First-principles data

formula	space group	case	method	remark	result
CuCaAs	P4/nmm	-	PET-MAD-S 1.6 (machine-learned potential)	-	volume 19.4 Å³ per atom
Ag4TiSc	P4/mmm	-	DFT (r2SCAN)	-	net moment 0.14 μB per atom
Al4Cu3CoTa4	Amm2	at 10 GPa	DFT (PBEsol)	-	volume 13.4 Å³ per atom
FeRuCaP2	I-4m2	-	MACE-MPA-0 (machine-learned potential)	-	shear modulus (Hill average) 63.92 GPa; Young's modulus (Hill average) 152.9 GPa; elastic constant C11 209.3 GPa; elastic constant C12 59.51 GPa; elastic constant C13 45.57 GPa; elastic constant C33 94.30 GPa
Al2TiBi3O9	P-3m1	-	rMS-RPBEl	doubtful: the cells may be in different spin or electronic states, so their differences needn't come from the stated change	density of states within about 0.4 eV of the Fermi level 0.240 states/eV per atom
C14H4S12	P-1	-	optB86b-vdW	-	calculated smallest direct gap 1.091 eV
K2UF6	P-62m	-	SevenNet-0 (machine-learned potential)	-	bulk modulus 43 GPa
PbSn3Nb2	Fdd2	-	DFT (r2SCAN)	-	energy of formation -0.06 eV per atom